Calculations on an F atom (bonded to H, and to Al of the surface) of intact adsorbed HF on AlN(0001), with three F for every four top Al atoms (coverage 1.00 per nm²) with PBEsol ΔSCF on r2SCAN+rVV10 geometries (remark: not checked against measurements; the slab has an unscreened polarization field; partly dissociated, with a bond stretched by over 18%; a bond of the surface opens) yield a core-level F 1s binding-energy shift (relative to F bonded to H in gaseous HF) of -1.41 eV.
With PBEsol ΔSCF on r2SCAN+rVV10 geometries, we obtain for an F atom (bonded to W, and to Co of the surface; F-W 1.94 Å, F-surface Co 2.14 Å; one of 2 alike) of intact adsorbed WF6 on adsorbate-free Co(0001) (surface coverage 1.19 nm⁻²) (remark: not checked against measurements; partly dissociated, with a bond stretched by over 18%) a core-level F 1s binding-energy shift (relative to F bonded to W in gaseous WF6, after adding the adsorbate-free surface's work function) of -3.84 eV.
Calculations on an F atom (in F5W; bonded to W, and to Ti of the surface; one of 4 alike) of the adsorbed product of the step WF6 → WF5* + F* on bare TiN(100) (coverage 0.86 per nm²) with PBEsol ΔSCF on r2SCAN+rVV10 geometries (remark: not checked against measurements; the program warned about the relaxation's electronic state; the product may have lower forms) yield a core-level F 1s binding-energy shift (relative to F bonded to W in gaseous WF6, after adding the adsorbate-free surface's work function) of -5.31 eV.
With r2SCAN ΔSCF on r2SCAN+rVV10 geometries, we obtain for an F atom (in F5Mo; bonded to Mo; one of 3 alike) of reacted MoF6 (split into F5MoO (with O from the slab, on In) and F (on In)) on In$_{2}$O$_{3}$(111) (bixbyite, fluorinated, bridging F at 3.4 nm⁻²) (surface coverage 0.56 nm⁻²) (remark: not checked against measurements; other products may be lower; less sure, as electrons probably drifted into a level that the hole pulls down) a core-level F 1s binding-energy shift (relative to F bonded to Mo in gaseous MoF6) of -1.91 eV and a final-state (screening) part of the F 1s shift (relative to F bonded to Mo in gaseous MoF6) of -1.13 eV.
Calculations on an F atom (bonded to C, and to Ti of the surface; one of 2 alike) of intact adsorbed CF2 on clean C54-TiSi$_{2}$(001) slab (surface coverage 0.64 nm⁻²) with RPBE ΔSCF on r2SCAN+rVV10 geometries (remark: not checked against measurements; the thin slab distorts; the surface is metastable, as it has a lower form; at best metastable, as a reacted form is lower) yield a core-level F 1s binding-energy shift (relative to F bonded to C in gaseous CF2, after adding the adsorbate-free surface's work function) of -5.65 eV.
With r2SCAN ΔSCF, we obtain for Ga on Ge's site next to interstitial F in diamond-cubic Ge in Fd-3m (at the measured lattice, charge 0, atom: F with 1 Ge at 1.86 Å and 1 Ga at 1.93 Å, part of the defect) (remark: such values missed their lab check, which had only other elements; one k-point can split like atoms by about 0.3 eV) a core-level F 1s binding-energy shift (relative to interstitial F at charge -1) of 3.30 eV, an initial-state part of the F 1s shift (relative to interstitial F at charge -1) of 2.78 eV and a final-state (screening) part of the F 1s shift (relative to interstitial F at charge -1) of 0.52 eV.
Calculations on an F atom (bonded to S; one of 3 alike) of intact adsorbed SF4 on clean NiSi(010) slab (Miller indices referred to the Pnma cell with b shortest) (surface coverage 0.89 nm⁻²) with RPBE ΔSCF on r2SCAN+rVV10 geometries (remark: not checked against measurements; the thin slab distorts; the surface is metastable, as it has a lower form; at best metastable, as a reacted form is lower) yield a core-level F 1s binding-energy shift (relative to F bonded to S in gaseous SF4, a mean over 3 such atoms, after adding the adsorbate-free surface's work function) of -4.53 eV.
With PBEsol ΔSCF on r2SCAN+rVV10 geometries, we obtain for an F atom (bonded to C; one of 6 alike) of intact adsorbed hexafluoroacetylacetone (enol) on clean InP(110) slab (surface coverage 0.68 nm⁻²) (remark: not checked against measurements) a core-level F 1s binding-energy shift (relative to F bonded to C in gaseous Hhfac, a mean over 6 such atoms) of -1.88 eV.
Calculations on an F atom (bonded to N of the surface) of reacted SF6 (split into F3S (on N), F (on N) and 2 × F (on Ga)) on clean GaN(10$\bar{1}$0) slab (surface coverage 1.01 nm⁻²) with HSE06 ΔSCF on r2SCAN+rVV10 geometries (remark: not checked against measurements; other products may be lower; less sure, as electrons probably drifted into a level that the hole pulls down) yield a core-level F 1s binding-energy shift (relative to F bonded to S in gaseous SF6) of -4.26 eV.
Calculations on an F atom (in C5HCuF6O2; bonded to C; one of 6 alike) of the adsorbed product of the step O-H* + Cu(hfac)2 → O-Cu(hfac)* + Hhfac on (101) surface of α-cristobalite SiO$_{2}$ with a single-silanol density of 4.9 nm⁻² (surface coverage 0.61 nm⁻²) with r2SCAN ΔSCF on r2SCAN+rVV10 geometries (remark: not checked against measurements; the product may have lower forms) yield a core-level F 1s binding-energy shift (relative to F bonded to H in gaseous HF) of -0.09 eV, an initial-state part of the F 1s shift (relative to F bonded to H in gaseous HF) of 2.06 eV and a final-state (screening) part of the F 1s shift (relative to F bonded to H in gaseous HF) of -2.15 eV.
Calculations on a sodium–fluorine defect pair (Na$_{\mathrm{Mg}}$–F$_{\mathrm{O}}$) in MgO (magnesium oxide) (charge 0, atom: F with 5 Mg at 2.09 to 2.22 Å and 1 Na at 2.22 Å, part of the defect) with r2SCAN ΔSCF (remark: such values missed their lab check, which had only other elements) yield a core-level F 1s binding-energy shift (relative to F on O's site at charge +1) of -0.59 eV, an initial-state part of the F 1s shift (relative to F on O's site at charge +1) of -0.69 eV and a final-state (screening) part of the F 1s shift (relative to F on O's site at charge +1) of 0.10 eV.
With HSE06 ΔSCF on r2SCAN+rVV10 geometries, we obtain for an F atom (bonded to Ta; one of 4 alike) of intact adsorbed TaF5 on a-Al$_{2}$O$_{3}$ functionalized with OH at 7.2 groups/nm² (surface coverage 0.90 nm⁻²) (remark: not checked against measurements; one small patch, and a learned potential made the glass; the surface is metastable, as it has a lower form; a bond of the surface opens) a core-level F 1s binding-energy shift (relative to F bonded to Ta in gaseous TaF5, a mean over 5 such atoms) of -3.61 eV.
Calculations on an F atom (bonded to Br; F-Br 1.74 Å) of gaseous bromine trifluoride (BrF3) (isolated, in vacuum) with all-electron r2SCAN ΔSCF on r2SCAN+rVV10 geometries yield a core-level F 1s binding-energy shift (relative to F bonded to H in gaseous HF) of -0.37 eV.
With HSE06 ΔSCF on r2SCAN+rVV10 geometries, we obtain for an F atom (bonded to Si of the surface; one of 2 alike) of reacted CHF3 (split into CHF (on N) and 2 × F (on Si)) on pristine (0001) facet of β-phase Si$_{3}$N$_{4}$ (surface coverage 0.67 nm⁻²) (remark: not checked against measurements; the surface is metastable, as it has a lower form; other products may be lower) a core-level F 1s binding-energy shift (relative to F bonded to C in gaseous CHF3) of -3.30 eV.
With r2SCAN ΔSCF on r2SCAN+rVV10 geometries, we obtain for an F atom (bonded to Si; one of 2 alike) of intact adsorbed SiF2 on Ru(0001) surface with a monolayer of hydrogen adsorbed at fcc hollow sites (surface coverage 0.99 nm⁻²) (remark: not checked against measurements; a bond of the surface opens) a core-level F 1s binding-energy shift (relative to F bonded to Si in gaseous SiF2, after adding the adsorbate-free surface's work function) of -2.66 eV, an initial-state part of the F 1s shift (relative to F bonded to Si in gaseous SiF2, after adding the adsorbate-free surface's work function) of -0.32 eV and a final-state (screening) part of the F 1s shift (relative to F bonded to Si in gaseous SiF2, after adding the adsorbate-free surface's work function) of -2.34 eV.
Calculations on an F atom (bonded to C, and to Mo of the surface; one of 2 alike) of intact adsorbed CF3 on adsorbate-free Mo(110) (surface coverage 0.89 nm⁻²) with r2SCAN ΔSCF on r2SCAN+rVV10 geometries (remark: not checked against measurements) yield a core-level F 1s binding-energy shift (relative to F bonded to H in gaseous HF, after adding the adsorbate-free surface's work function) of -3.31 eV, an initial-state part of the F 1s shift (relative to F bonded to H in gaseous HF, after adding the adsorbate-free surface's work function) of 1.56 eV and a final-state (screening) part of the F 1s shift (relative to F bonded to H in gaseous HF, after adding the adsorbate-free surface's work function) of -4.87 eV.
With all-electron r2SCAN ΔSCF on r2SCAN+rVV10 geometries, we obtain for an F atom (bonded to C) of gaseous fluoromethane (CH3F) (isolated molecule) a core-level F 1s binding-energy shift (relative to F bonded to H in gaseous HF) of -1.43 eV.
Calculations on an F atom (in F2N; bonded to N; one of 2 alike) of reacted NF3 (split into F2N (on As) and F (on Ga and In)) on clean In$_{0.5}$Ga$_{0.5}$As(110) slab (surface coverage 0.69 nm⁻²) with HSE06 ΔSCF on r2SCAN+rVV10 geometries (remark: not checked against measurements; the alloy is an ordered stand-in; other products may be lower; less sure, as electrons probably drifted into a level that the hole pulls down) yield a core-level F 1s binding-energy shift (relative to F bonded to N in gaseous NF3) of -4.40 eV.
With PBEsol ΔSCF on r2SCAN geometries, we obtain for F on O's site next to a vacancy of Ti in tetragonal SrTiO3 in I4/mcm (charge -3, on the O site with 2 Ti at 1.96 Å and 4 Sr at 2.67 to 2.85 Å, atom: F with 1 Ti at 2.03 Å and 4 Sr at 2.54 to 2.79 Å, part of the defect) (remark: such values missed their lab check, which had only other elements) a core-level F 1s binding-energy shift (relative to F on O's site at charge +1) of -0.80 eV.
Calculations on a nitrogen–fluorine defect pair (N$_{\mathrm{O}}$–F$_{\mathrm{O}}$) in cubic scandium oxide in No. 206 (charge 0, atom: F with 4 Sc at 2.15 to 2.33 Å and 4 O at 2.71 to 2.76 Å, part of the defect) with HSE06 ΔSCF on r2SCAN geometries (remark: such values missed their lab check, which had only other elements) yield a core-level F 1s binding-energy shift (relative to F on O's site at charge +1) of -0.43 eV.
With r2SCAN ΔSCF on r2SCAN+rVV10 geometries, we obtain for an F atom (in F5Mo; bonded to Mo; F-Mo 1.81 Å; one of 3 alike) of reacted MoF6 (split into F5Mo (on Hf and O) and F (on Hf)) on fluorinated (001) surface of monoclinic HfO$_{2}$ with a bridging F coverage of 7.6 nm⁻² (surface coverage 0.95 nm⁻²) (remark: not checked against measurements; one of several forms of this termination; the surface is metastable, as it has a lower form; other products may be lower; less sure, as electrons probably drifted into a level that the hole pulls down) a core-level F 1s binding-energy shift (relative to F bonded to Mo in gaseous MoF6) of -1.50 eV and a final-state (screening) part of the F 1s shift (relative to F bonded to Mo in gaseous MoF6) of -1.53 eV.
With PBEsol ΔSCF on r2SCAN+rVV10 geometries, we obtain for an F atom (bonded to 3 La of the surface; F-surface La 2.45 to 2.60 Å; one of 2 alike) of reacted NF3 (split into NO (with O from the slab, on La and O) and 3 × F (on La)) on clean h-La$_{2}$O$_{3}$(0001) surface (surface coverage 0.83 nm⁻²) (remark: not checked against measurements; other products may be lower; a little less sure, as it converged slowly) a core-level F 1s binding-energy shift (relative to F bonded to N in gaseous NF3) of -6.63 eV.
With PBEsol ΔSCF on r2SCAN+rVV10 geometries, we obtain for an F atom (bonded to 3 Y of the surface) of reacted MoF6 (split into F5Mo (on O and Y) and F (on Y)) on clean (111) facet of bixbyite-structured Y$_{2}$O$_{3}$ (surface coverage 0.52 nm⁻²) (remark: not checked against measurements; other products may be lower) a core-level F 1s binding-energy shift (relative to F bonded to Mo in gaseous MoF6) of -4.38 eV.
Calculations on an F atom (bonded to Hf; one of 4 alike) of gaseous hafnium tetrafluoride (HfF4) (isolated molecule) with all-electron r2SCAN ΔSCF on r2SCAN+rVV10 geometries (remark: its lab check passed, but lacked some of these elements) yield a core-level F 1s binding-energy shift (relative to F bonded to H in gaseous HF) of -1.68 eV.
With r2SCAN ΔSCF, we obtain for F on O's site next to N on O's site in ZrSiO4 in I41/amd (charge 0, atom: F with 1 Si at 1.71 Å and 2 Zr at 2.24 to 2.59 Å, part of the defect) (remark: such values missed their lab check, which had only other elements) a core-level F 1s binding-energy shift (relative to F on O's site at charge +1) of -0.86 eV, an initial-state part of the F 1s shift (relative to F on O's site at charge +1) of -0.73 eV and a final-state (screening) part of the F 1s shift (relative to F on O's site at charge +1) of -0.13 eV.
Calculations on an F atom (bonded to C, and to Zr of the surface) of intact adsorbed CF4 on pristine monoclinic ZrO$_{2}$($\bar{1}$11) (surface coverage 0.75 nm⁻²) with r2SCAN ΔSCF on r2SCAN+rVV10 geometries (remark: not checked against measurements) yield a core-level F 1s binding-energy shift (relative to F bonded to C in gaseous CF4) of -0.61 eV, an initial-state part of the F 1s shift (relative to F bonded to C in gaseous CF4) of 1.01 eV and a final-state (screening) part of the F 1s shift (relative to F bonded to C in gaseous CF4) of -1.62 eV.
Calculations on an F atom (in C5H3F6O2; bonded to C; one of 6 alike) of reacted hexafluoroacetylacetone (enol) (turned into C5H3F6O2 (with H from the slab, on Si)) on H–Si(111) (one Si–H bond per top-layer atom) (surface coverage 0.87 nm⁻²) with PBEsol ΔSCF on r2SCAN+rVV10 geometries (remark: not checked against measurements; other products may be lower) yield a core-level F 1s binding-energy shift (relative to F bonded to C in gaseous Hhfac, a mean over 6 such atoms) of -1.70 eV.
Calculations on an F atom (bonded to Al of the surface) of reacted SF4 (split into S (on Al and Ni), 2 × F (on Al and Ni) and 2 × F (on Al)) on bare NiAl(110) (coverage 1.08 per nm²) with r2SCAN ΔSCF on r2SCAN+rVV10 geometries (remark: not checked against measurements; other products may be lower) yield a core-level F 1s binding-energy shift (relative to F bonded to S in gaseous SF4, a mean over 4 such atoms, after adding the adsorbate-free surface's work function) of -5.05 eV, an initial-state part of the F 1s shift (relative to F bonded to S in gaseous SF4, a mean over 4 such atoms, after adding the adsorbate-free surface's work function) of -1.98 eV and a final-state (screening) part of the F 1s shift (relative to F bonded to S in gaseous SF4, a mean over 4 such atoms, after adding the adsorbate-free surface's work function) of -3.07 eV.
With HSE06 ΔSCF on r2SCAN geometries, we obtain for a fluorine–calcium defect pair (F$_{\mathrm{O}}$–Ca$_{\mathrm{Ga}}$) in monoclinic gallium oxide (charge 0, on the O site with 3 Ga at 1.84 to 1.94 Å and the Ga site with 6 O at 1.94 to 2.07 Å, atom: F with 2 Ga at 1.91 to 2.15 Å and 1 Ca at 2.25 Å, part of the defect) (remark: such values missed their lab check, which had only other elements) a core-level F 1s binding-energy shift (relative to F on O's site at charge +1) of -0.34 eV.
With r2SCAN ΔSCF, we obtain for F on O's site next to K on Sn's site in alpha-SnO in P4/nmm (charge 0, atom: F with 3 Sn at 2.31 to 2.37 Å, 1 K at 2.53 Å and 4 O at 2.61 to 2.83 Å, part of the defect) (remark: such values missed their lab check, which had only other elements) a core-level F 1s binding-energy shift (relative to F on O's site at charge +1) of -0.44 eV, an initial-state part of the F 1s shift (relative to F on O's site at charge +1) of -0.59 eV and a final-state (screening) part of the F 1s shift (relative to F on O's site at charge +1) of 0.15 eV.
Calculations on a vacancy–fluorine defect pair (V$_{\mathrm{Si}}$–F$_{\mathrm{C}}$) in 4H-silicon carbide (4H polytype, charge -3, on the Si site with 4 C at 1.88 to 1.89 Å and the C site with 4 Si at 1.88 to 1.90 Å, atom: F with 1 Si at 1.62 Å, part of the defect) with HSE06 ΔSCF on r2SCAN geometries (remark: such values missed their lab check, which had only other elements) yield a core-level F 1s binding-energy shift (relative to F on C's site at charge +1) of -3.35 eV.
Calculations on an F atom (in F5Mo; bonded to Mo, and to Zn of the surface; F-Mo 2.09 Å, F-surface Zn 1.91 Å) of reacted MoF6 (split into F5MoO (with O from the slab, on Zn) and F (on Zn)) on fluorinated wurtzite ZnO(10-10), with 11.9 F per nm² (coverage 0.75 per nm²) with HSE06 ΔSCF on r2SCAN+rVV10 geometries (remark: not checked against measurements; the surface is metastable, as it has a lower form; other products may be lower) yield a core-level F 1s binding-energy shift (relative to F bonded to Mo in gaseous MoF6) of -1.70 eV.